DFT results

Formula	Space group	Case	Method	Result
SmBi2O4Cl	#123	-	r²SCAN	density of states within about 0.4 eV of the Fermi energy 0.251 states/eV per atom; spin polarisation near the Fermi level 99.76 %; largest on-site spin moment 4.958 μB
TiSb2P2	Amm2	-	optB88-vdW	density of states within about 0.4 eV of the Fermi energy 0.466 states/eV per atom
Zr2PdNi3Al2	#156	-	LDA	density of states within about 0.4 eV of the Fermi energy 0.622 states/eV per atom
TiV2Ta3Ge3	#38	-	rSCAN	density of states within about 0.4 eV of the Fermi energy 0.533 states/eV per atom; spin polarisation near the Fermi level 37.31 %; largest on-site spin moment 1.419 μB
W2GaSi3	#99	neutral Va_W (next to 4 Ga and 6 Si), periodic cell with 24 atoms	PBEsol	density of states within about 0.4 eV of the Fermi energy 0.399 states/eV per atom
ScRuFe2C	#123	neutral Va_Fe, periodic cell with 30 atoms	PBEsol	density of states within about 0.4 eV of the Fermi energy 0.886 states/eV per atom; spin polarisation near the Fermi level -32.32 %; net μ_spin per cell 8.705 μB; largest on-site spin moment 1.272 μB
TaTi2Si3	#10	neutral Va_Ta, periodic cell with 36 atoms	PBEsol	density of states within about 0.4 eV of the Fermi energy 0.613 states/eV per atom
RhPtSi	#216	Al_Pt, 1/8 substitution	LDA	density of states within about 0.4 eV of the Fermi energy 0.246 states/eV per atom
Hf3Te2	#139	Ta_Hf (13-fold site), 1/15 substitution	r2SCAN+D3(BJ)	density of states within about 0.4 eV of the Fermi energy 0.485 states/eV per atom
Y3Zn4Ga4	C2/m	neutral Zn vacancy, 33-atom cell	HISS	density of states within about 0.4 eV of the Fermi energy 0.267 states/eV per atom
Ca2Pt4CuGe3	#115	-	optB88-vdW	density of states within about 0.4 eV of the Fermi energy 0.490 states/eV per atom
TiCu5	F-43m	-	LDA (VWN)	density of states within about 0.4 eV of the Fermi energy 0.607 states/eV per atom